First-principles data

transition-state theory on HSE06-D3(BJ)//r²SCAN+rVV10 run on amorphous HfO2 with 6.7 OH per nm², reaction O-H* + GaMe3 → O-GaMe2* + CH4 (GaMe3 = trimethylgallium) at a full inhibitor layer of aniline (bound by aniline + OH* → C6H6N* + H2O; 4.2 per nm²), 1.19 nm² cell, gas at 10 Pa (remark: not checked against measurements; one patch of a glass that a learned potential made; with estimated vibrations) finished: log10(net TOF / s⁻¹) at 150 °C, without competing reactions = -14.0, log10(net TOF / s⁻¹) at 250 °C, without competing reactions = -12.1, log10(net TOF / s⁻¹) at 350 °C, without competing reactions = -10.8
transition-state theory on optB88-vdW//r²SCAN+rVV10 run on (0001)-oriented Ru with a (2×2) superstructure of hcp-bound O (one O per four surface Ru atoms), reaction [C4H9S]* + MoO2Cl2 → Cl* + [C4H9S]MoO2Cl at a full inhibitor layer of butanethiol (bound by BuSH → C4H9S* + ½ H2; 5.7 per nm²), less one molecule per cell,, 1.76 nm² slab cell, gas phase at 10 Pa (remark: not checked against measurements; from a constrained structure, not a true saddle; the reference layer relaxed to a lower form; the top may be a constrained point on the way into the layer; with estimated vibrations) finished: log10(net TOF / s⁻¹) at 250 °C, without competing reactions = -7.6, log10(net TOF / s⁻¹) at 400 °C, without competing reactions = -4.6, log10(net TOF / s⁻¹) at 550 °C, without competing reactions = -2.8
transition-state theory on rev-vdW-DF2//r²SCAN+rVV10 run on Cu (111), bare, reaction SiH(NMe2)3 → Si(NMe2)3* + H* (SiH(NMe2)3 = tris(dimethylamino)silane) at a full inhibitor layer of butanethiol (bound by BuSH → C4H9S* + ½ H2; 6.1 per nm²), less one molecule per cell,, 1.48 nm² slab cell, gas phase at 10 Pa (remark: not checked against measurements; a surface atom is drawn up, over an unknown barrier; from a constrained structure, not a true saddle; the final products' energy is unknown; with estimated vibrations) finished: log10(net TOF / s⁻¹) at 150 °C, without competing reactions = -37.4, log10(net TOF / s⁻¹) at 250 °C, without competing reactions = -30.7, log10(net TOF / s⁻¹) at 350 °C, without competing reactions = -26.1
transition-state theory on optB88-vdW//r²SCAN+rVV10 run on bare TiN(100) slab, reaction C8H17S* + H2 → OctSH + H* at a full inhibitor layer of 1-octanethiol (bound by OctSH → C8H17S* + ½ H2; 5.6 per nm²), 1.78 nm² slab cell, gas phase at 10 Pa (remark: r2SCAN+rVV10 missed its lab check on layers' densities and losses; a higher saddle may lie on the way) finished: log10(net TOF / s⁻¹) at 150 °C, without competing reactions = -21.1, log10(net TOF / s⁻¹) at 250 °C, without competing reactions = -15.0, log10(net TOF / s⁻¹) at 350 °C, without competing reactions = -10.8, log10(net TOF / s⁻¹) at 450 °C, without competing reactions = -7.9